First-principles data

formula & symmetry & functional & remark & mixing enthalpy with respect to R3m Y2SSe2 and R3m Y2STe2 [meV per atom] \\
\hline
Y6S3Te5Se & Cm, no. 8 & HSE06+D3(BJ) & doubtful: it includes the strain energy of another functional's geometry & 13.55 \\